- YFeB (space group P4/nmm), at 4 GPa: r2SCAN meta-GGA (remark: doubtful: it relaxed to a cell whose proportions differ from the given one's by over 8%) N(E) within ~0.2 eV of E<sub>F</sub> 0.581 states/eV per atom, spin polarization near E<sub>F</sub> -28.66 %, largest local magnetic moment (spin contribution) 1.819 Bohr magnetons